Q: What does optB88-vdW//rev-vdW-DF2 give for the reaction Ru(CH2CHCHCH2)(PhEt)* → Ru(CH2CHCHCH)(PhEt)* + H* on Ru(0001) precovered with 10.1 H per nm² (1.59 nm² cell, PhEt: ethylbenzene) (remark: the same calculation in rev-vdW-DF2 missed its lab check on clean surfaces' barriers; the barrier may be far too high, as the path may not begin at the reactant's lowest pose; the search may have missed a lower arrangement of the layer)?
A: The forward barrier E_a,fwd, referenced to the adsorbed reactant is 1.10 eV, the E_TS relative to the gas-phase reactant is -1.65 eV and the coverage-induced shift of the transition-state energy from its clean-surface value, both relative to the gas phase is 0.95 eV.